DFT results

Calculations on the prereaction complex for the insertion TaBr5(g) + GeH2(g) → Ta(GeH2Br)Br4(g) (multiplicity: singlet) with PW6B95-D3(BJ)//ωB97X-D3(BJ) (remark: not checked against measurements) yield a H_rel (298 K, separated reactants as zero) of -127.4 kJ/mol.
Calculations on the product complex of the gas-phase protolysis Nb((CH3)3CN)(N(CH3)2)3 + CH3OH → Nb((CH3)3CN)(N(CH3)2)2(CH3O) + HN(CH3)2 (multiplicity: singlet) with PW6B95-D3(BJ)//ωB97X-D3(BJ) (remark: not checked against measurements) yield a H_rel (298 K, separated reactants as zero) of -101.2 kJ/mol.
Calculations on the product complex for the gas-phase ligand-exchange reaction PtF6 + SiCl4 → PtClF5 + SiCl3F (triplet state) with r2SCAN-D4//ωB97X-D3(BJ) (remark: not checked against measurements; strong spin-orbit coupling is left out) yield a H_rel (298 K, separated reactants as zero) of -127.4 kJ/mol.
With PBE0-D3(BJ)//ωB97X-D3(BJ), we obtain for the reactant complex of the gas-phase protolysis WH2Cp2 + CH3CH(CH3)OH → WH(CH3CH(CH3)O)Cp2 + H2 (multiplicity: singlet) (remark: not checked against measurements) a H_rel (298 K, separated reactants as zero) of -32.4 kJ/mol.
With PW6B95-D3(BJ)//ωB97X-D3(BJ), we obtain for the reactant complex of the gas-phase protolysis AlH(CH3)2 + HN(CH3)2 → Al(N(CH3)2)(CH3)2 + H2 (singlet) (remark: not checked against measurements) a H_rel (298 K, separated reactants as zero) of -117.9 kJ/mol.
With ωB97M-V//ωB97X-D3(BJ), we obtain for the reactant complex for gas-phase oxidative addition of CH3CH2I to IrCl3 to give Ir(C2H5)Cl3I (triplet state) (remark: not checked against measurements; strong spin-orbit coupling is left out) a H_rel (298 K, separated reactants as zero) of -113.9 kJ/mol.
With r2SCAN-D4//ωB97X-D3(BJ), we obtain for the product complex of the gas-phase ligand exchange AlF3 + Al(N(CH3)2)3 → Al(N(CH3)2)F2 + Al(N(CH3)2)2F (multiplicity: singlet) (remark: not checked against measurements) a H_rel (298 K, separated reactants as zero) of -299.8 kJ/mol.
With PW6B95-D3(BJ)//ωB97X-D3(BJ), we obtain for the product complex for the gas-phase ligand-exchange reaction WH3(O)F + AlH3 → WH4(O) + AlH2F (multiplicity: singlet) (remark: not checked against measurements) a H_rel (298 K, separated reactants as zero) of -182.7 kJ/mol.
With PBE0-D3(BJ)//ωB97X-D3(BJ), we obtain for the product complex for the gas-phase ligand-exchange reaction WO(CH3)3F + Al(CH3)3 → WO(CH3)4 + Al(CH3)2F (multiplicity: singlet) (remark: not checked against measurements) a H_rel (298 K, separated reactants as zero) of -123.1 kJ/mol.
With r2SCAN-D4//ωB97X-D3(BJ), we obtain for the product adduct Sc(N(CH3)2)2(HCOO)···HN(CH3)2 of the gas-phase protolysis of Sc(N(CH3)2)3 by HCOOH (multiplicity: singlet) (remark: not checked against measurements) a H_rel (298 K, separated reactants as zero) of -269.7 kJ/mol.
Calculations on the Al(C2H5)Cl2···HCl precursor complex on the gas-phase protolysis pathway to AlCl3 + C2H6 (multiplicity: singlet) with PW6B95-D3(BJ)//ωB97X-D3(BJ) (remark: not checked against measurements) yield a H_rel (298 K, separated reactants as zero) of -30.6 kJ/mol.
Calculations on the product complex of the gas-phase abstraction Ru(CH2CHCH2)2(cod) + OH → Ru(cyclo[CH2CH2CHCHCH2CHCHCH])(CH2CHCH2)2 + H2O (doublet; cod: 1,5-cyclooctadiene) with ωB97M-V//ωB97X-D3(BJ) (remark: not checked against measurements) yield a H_rel (298 K, separated reactants as zero) of -120.1 kJ/mol.
With r2SCAN-D4//ωB97X-D3(BJ), we obtain for the reactant complex of the gas-phase protolysis In(OH)Cl2 + H2O → In(OH)2Cl + HCl (singlet) (remark: not checked against measurements) a H_rel (298 K, separated reactants as zero) of -78.7 kJ/mol.
Calculations on the reactant complex of the gas-phase ligand exchange Pt(CH3)3Cp + AlCl3 → Pt(CH3)2CpCl + Al(CH3)Cl2 (singlet) with PW6B95-D3(BJ)//ωB97X-D3(BJ) (remark: not checked against measurements) yield a H_rel (298 K, separated reactants as zero) of -93.7 kJ/mol.
With PW6B95-D3(BJ)//ωB97X-D3(BJ), we obtain for the reactant complex of the gas-phase ligand exchange NbH3Cp2 + AlH3 → NbH4Cp + AlH2Cp (multiplicity: singlet) (remark: not checked against measurements) a H_rel (298 K, separated reactants as zero) of -96.6 kJ/mol.
Calculations on an intermediate local minimum on the PES of the gas-phase insertion HfF4 + SiF2 → Hf(SiF3)F3 (singlet state, old and new bonds both present) with PW6B95-D3(BJ)//ωB97X-D3(BJ) (remark: not checked against measurements) yield a H_rel (298 K, separated reactants as zero) of -88.6 kJ/mol.
With PBE0-D3(BJ)//ωB97X-D3(BJ), we obtain for the encounter complex of WBr5 and (CH3)2NNH2 in the gas-phase protolysis yielding W(CH3N(CH3)NH)Br4 and HBr (doublet spin state) (remark: not checked against measurements; strong spin-orbit coupling is left out) a H_rel (298 K, separated reactants as zero) of -110.1 kJ/mol.
Calculations on the reactant complex of the gas-phase protolysis TaH2Cp2I + HI → TaHCp2I2 + H2 (multiplicity: singlet) with r2SCAN-D4//ωB97X-D3(BJ) (remark: not checked against measurements) yield a H_rel (298 K, separated reactants as zero) of -31.4 kJ/mol.
Calculations on the complex of W(CH3)6 with atomic oxygen that precedes the gas-phase abstraction yielding W(CH2)(CH3)5 and OH (triplet state) with r2SCAN-D4//ωB97X-D3(BJ) (remark: not checked against measurements) yield a H_rel (298 K, separated reactants as zero) of -7.6 kJ/mol.
With ωB97M-V//ωB97X-D3(BJ), we obtain for the product complex for the gas-phase ligand-exchange reaction RuF5 + TiCl4 → RuClF4 + TiCl3F (S = 3/2) (remark: not checked against measurements) a H_rel (298 K, separated reactants as zero) of -185.4 kJ/mol.
With PBE0-D3(BJ)//ωB97X-D3(BJ), we obtain for the reactant complex of the gas-phase ligand exchange SnH3(CH3) + AlH3 → SnH4 + AlH2(CH3) (singlet) (remark: not checked against measurements) a H_rel (298 K, separated reactants as zero) of -40.8 kJ/mol.
Calculations on the product complex of the gas-phase protolysis Nb(N(CH3)2)5 + CH3CH(CH3)OH → Nb(CH3CH(CH3)O)(N(CH3)2)4 + HN(CH3)2 (singlet) with ωB97M-V//ωB97X-D3(BJ) (remark: not checked against measurements) yield a H_rel (298 K, separated reactants as zero) of -109.0 kJ/mol.
Calculations on the product complex of the gas-phase protolysis Rh(MeCp)(chd) + PH3 → Rh(PH2)(chd) + MeCpH (singlet; MeCpH: 1-methylcyclopentadiene, chd: 1,3-cyclohexadiene) with ωB97M-V//ωB97X-D3(BJ) (remark: not checked against measurements) yield a H_rel (298 K, separated reactants as zero) of 43.6 kJ/mol.
Calculations on the reactant complex of the gas-phase oxidative addition Rh(Me-amd)(CO)2 + HI → RhH(Me-amd)I(CO)2 (singlet; Me-amd: N,N'-dimethylacetamidinate) with PW6B95-D3(BJ)//ωB97X-D3(BJ) (remark: not checked against measurements) yield a H_rel (298 K, separated reactants as zero) of -35.7 kJ/mol.
With ωB97M-V//ωB97X-D3(BJ), we obtain for an intermediate of the gas-phase ligand exchange Cu(P(CH3)3)(acac) + Al(CH3)3 → Cu(P(CH3)3)(CH3) + Al(acac)(CH3)2 (singlet, with both the old and the new bonds, off the path; acac: acetylacetonate) (remark: not checked against measurements) a H_rel (298 K, separated reactants as zero) of -121.2 kJ/mol.
With PBE0-D3(BJ)//ωB97X-D3(BJ), we obtain for the product complex for the gas-phase ligand-exchange reaction PtH(CH3)(CO)2 + BH3 → PtH2(CO)2 + BH2CH3 (multiplicity: singlet) (remark: not checked against measurements) a H_rel (298 K, separated reactants as zero) of -121.7 kJ/mol.
Calculations on the Ta(CH3)3Cl2···CH3SH precursor complex on the gas-phase protolysis pathway to Ta(CH3S)(CH3)2Cl2 + CH4 (multiplicity: singlet) with r2SCAN-D4//ωB97X-D3(BJ) (remark: not checked against measurements) yield a H_rel (298 K, separated reactants as zero) of -19.2 kJ/mol.
Calculations on the product complex of the gas-phase ligand exchange Ru(Me-amd)2(CO)2 + AlCl3 → Ru(Me-amd)Cl(CO)2 + Al(Me-amd)Cl2 (singlet; Me-amd: N,N'-dimethylacetamidinate) with PW6B95-D3(BJ)//ωB97X-D3(BJ) (remark: not checked against measurements) yield a H_rel (298 K, separated reactants as zero) of -206.1 kJ/mol.
With PBE0-D3(BJ)//ωB97X-D3(BJ), we obtain for the product complex for the gas-phase protonolysis reaction Ni(CH2CHCH2)2 + CH3CH2OH → Ni(CH2CHCH2)(CH3CH2O) + CH3CHCH2 (multiplicity: singlet) (remark: not checked against measurements) a H_rel (298 K, separated reactants as zero) of -8.4 kJ/mol.
Calculations on an intermediate of the gas-phase abstraction RhCl3 + GeH3 → RhCl2 + GeH3Cl (doublet, with both the old and the new bonds) with ωB97M-V//ωB97X-D3(BJ) (remark: not checked against measurements; a ground state's spin is unsure) yield a H_rel (298 K, separated reactants as zero) of -260.7 kJ/mol.
Calculations on the reactant complex of the gas-phase abstraction Ru(cod)(CO)3 + CH3 → Ru(cyclo[CH2CH2CHCHCH2CHCHCH])(CO)3 + CH4 (doublet; cod: 1,5-cyclooctadiene) with PW6B95-D3(BJ)//ωB97X-D3(BJ) (remark: not checked against measurements) yield a H_rel (298 K, separated reactants as zero) of -5.2 kJ/mol.
With PBE0-D3(BJ)//ωB97X-D3(BJ), we obtain for the prereaction complex for the ligand exchange Nb(CH3)3Cl2(g) + Zn(C2H5)2(g) → Nb(C2H5)(CH3)2Cl2(g) + Zn(C2H5)(CH3)(g) (multiplicity: singlet) (remark: not checked against measurements) a H_rel (298 K, separated reactants as zero) of -20.5 kJ/mol.